First-principles data

Fm-3m Rh(111)/I-42m V3S(110) interface by r²SCAN+rVV10 → work of separation 4.62 J m⁻², shortest distance across the interface 2.46 Å, ΔΦ (film relative to the substrate) 1.69 eV